Formula	System	Theory	Remark	Result
amorphous In-Ga oxide (In:Ga = 3:1)	In atom (bonded to 6 O at 2.03 to 2.51 Å), defect-free, quenched sample 7	r²SCAN with semicore states	such values missed their lab check, which had only other elements; a learned potential made the glass; the sign means little, as η is near 1	indium-115 quadrupolar coupling C_Q -362 MHz
amorphous phase of In-Ga-Zn-O with 5:1:3 cation stoichiometry	In atom (bonded to 5 O; 3.99 Å from the defect) (the higher in coupling of 2 such) at an O vacancy holding two H (charge 0; as two H on metals; the missing O was bonded to 2 In and 2 Zn; nearest metals In at 2.1 Å, Zn at 2.3 Å, In at 2.4 Å, Zn at 2.6 Å and Zn at 3.7 Å)	LAK on r²SCAN geometries	such values missed their lab check, which had only other elements; a learned potential made the glass; the sign means little, as η is near 1	indium-115 quadrupolar coupling C_Q 220 MHz
non-crystalline In-Ga oxide of metal composition In:Ga = 2:1	In atom (bonded to 6 O; 3.73 Å from the defect) at an O vacancy (charge 0; the missing O was bonded to 1 In and 2 Ga; nearest metals In at 1.8 Å, Ga at 1.8 Å, Ga at 2.7 Å, Ga at 3.0 Å and In at 3.6 Å)	LAK on r²SCAN geometries	such values missed their lab check, which had only other elements; a learned potential made the glass; the structure isn't a minimum in HSE06; it may ionize in a larger cell	indium-115 quadrupolar coupling C_Q -122 MHz
amorphous phase of In-Ga-Zn-O with 2:1:3 cation stoichiometry	In atom (bonded to 6 O; 3.74 Å from the defect) at an O vacancy with one H 2.6 Å away (charge -1; as H on metal; the missing O was bonded to 3 In and 1 Zn; the metals nearest to the vacant site are In at 1.8 Å, Zn at 2.3 Å, In at 2.3 Å, In at 2.6 Å and Zn at 2.8 Å)	r²SCAN	such values missed their lab check, which had only other elements; a learned potential made the glass; it may ionize in a larger cell; metals trap two of the electrons, and in HSE06 such forms are almost never as stable as charge +1	indium-115 quadrupolar coupling C_Q -207 MHz; asymmetry parameter η of the electric field gradient tensor 0.49